First-principles data

Q: What does r²SCAN give for Sc2PBr2Cl [Pmmm] (remark: doubtful: it includes the strain energy of another functional's geometry)?
A: The mixing energy relative to Sc2PBr3 and Sc2PCl3 in the P4/mmm structure is 21.65 meV atom⁻¹.